Calculated properties

Formula, System, Theory, Remark, Result
homogeneous gas-phase protolytic reaction between BBr3 and CH3CH(CH3)OH producing BBr2OCH(CH3)2 and HBr, -, ωB97X-D3(BJ), -, reaction entropy at 298 K and 1 bar -20.3 J/(mol K); zero-point contribution to the reaction enthalpy -7.8 kJ/mol
homogeneous gas-phase protolytic reaction between SiH3N(CH3)2 and HBr producing SiH3Br and HN(CH3)2, -, ωB97X-D3(BJ), -, reaction entropy at 298 K and 1 bar 8.2 J/(mol K); zero-point contribution to the reaction enthalpy 12.8 kJ/mol
gas-phase reaction LaCp3 → LaCp2 + Cp, -, PBE0-D3(BJ), not checked against measurements, reaction entropy at 298 K and 1 bar 226 J/(mol K)
homogeneous gas reaction in which MoHF5 and BH3 swap ligands to yield MoH2F4 and BH2F, -, ωB97X-D3(BJ), "a species has a lower, rearranged form", reaction entropy at 298 K and 1 bar 18.3 J/(mol K); zero-point contribution to the reaction enthalpy 1.6 kJ/mol
homogeneous gas-phase protolytic reaction between W(OH)3F3 and H2O producing W(OH)4F2 and HF, -, ωB97X-D3(BJ), -, reaction entropy at 298 K and 1 bar 0.6 J/(mol K); zero-point contribution to the reaction enthalpy -1.5 kJ/mol
gas-phase ligand exchange Cu(dmap)2 + SiH2Cl2 → CuH(dmap) + SiHCl2OCH(CH2N(CH3)2)(CH3), dmap: 1-dimethylamino-2-propoxide, ωB97X-D3(BJ), -, reaction entropy at 298 K and 1 bar 17.9 J/(mol K); zero-point contribution to the reaction enthalpy 1.5 kJ/mol
gas-phase reaction Mo(cyclo[CH2CHCHCHCHCHCH])(CO)2 + Si(OH)3(Si(OH)3) → Mo(cyclo[CH2CHCHCHCHCHCH])(Si(OH)3)2(CO)2, "second reactant: a molecular model of an oxygen vacancy, which is an Si-Si bond; surface modeled: silica", ωB97X-D3(BJ), -, reaction entropy at 298 K and 1 bar -229.5 J/(mol K); zero-point contribution to the reaction enthalpy 13.3 kJ/mol
the gas-phase protolysis Ta(OH)3F2 + H2O → Ta(OH)4F + HF, -, ωB97X-D3(BJ), -, reaction entropy at 298 K and 1 bar -17.1 J/(mol K); zero-point contribution to the reaction enthalpy -2.3 kJ/mol
gas-phase protolysis PtH(MeCp)(CH3)2 + H2 → PtH2(MeCp)(CH3) + CH4, -, ωB97X-D3(BJ), -, reaction entropy at 298 K and 1 bar 13.9 J/(mol K); zero-point contribution to the reaction enthalpy 15.6 kJ/mol
homogeneous gas-phase protolytic reaction between WO(OH)3Cl and H2O producing WO(OH)4 and HCl, -, ωB97X-D3(BJ), -, reaction entropy at 298 K and 1 bar -2.6 J/(mol K); zero-point contribution to the reaction enthalpy -5.2 kJ/mol
formation of Ga(C2H4)(C2H5)2 and NH3 from Ga(C2H5)3 and NH2 via gas-phase abstraction, -, ωB97X-D3(BJ), -, reaction entropy at 298 K and 1 bar -4.4 J/(mol K); zero-point contribution to the reaction enthalpy 8.4 kJ/mol
homogeneous gas-phase protolytic reaction between Pt(OH)F5 and H2O producing Pt(OH)2F4 and HF, -, ωB97X-D3(BJ), -, reaction entropy at 298 K and 1 bar -19.6 J/(mol K); zero-point contribution to the reaction enthalpy -0.2 kJ/mol